ScTiCu₂ (P4/mmm) | DFT (r2SCAN) | total magnetic moment per atom: 0.17 μ_B/atom
Co₃In₂Te₂ (R3̄m) | DFT (r2SCAN) | total magnetic moment per atom: 0.54 μ_B/atom